First-principles data

triclinic CuC2N2O2 [P-1, triclinic] | r2SCAN+D4 (remark: not the ground state) | magnetic moment: 0.14 μB/atom
orthorhombic Sc2TaAsO8 [Cmmm, orthorhombic] | SevenNet-l3i5 (machine-learned potential) | bulk elastic modulus: 190 GPa
orthorhombic La2Cu2Sn [Cmmm, orthorhombic] | HSE06 | formation energy per atom: -0.49 eV/atom
monoclinic Ti4SiSn [C2/m, monoclinic], fixed Ti4AlSn cell | PBEsol | DOS within ~0.2 eV of EF: 0.856 states/eV per atom | isotropically averaged Drude plasma energy: 3.514 eV | ρ × λ (directional average): 13.53 10⁻¹⁶ Ω m²